Computed values

| Formula | Case | Theory | Remark | Smallest bonded W–W distance [Å] | d_max(W–W) [Å] | Length of the W-C bond to the adsorbed species [Å] | Length of the W-Co bond to the adsorbed species [Å] |
|---|---|---|---|---|---|---|---|
| adsorbate-free W(110) | surface W atom (bonded to 10 W, and to 2 C and Co of the adsorbate; 0.1 Å below the adsorbate-free surface's top heavy atom) beside intact adsorbed CoCp(CO)2, adsorption density 0.88 nm⁻² | r2SCAN+rVV10 | at best metastable, as a reacted form is lower | 2.65 | 3.21 | 2.10 | 2.60 |